{"formula": "KNa₂Se₃", "sg": "Amm2", "case": "fixed Na₂KS₃ cell", "xc": "GGA-PBE", "remark": "doubtful", "density of states within about 0.4 eV of the Fermi level [states/eV per atom]": 0.210}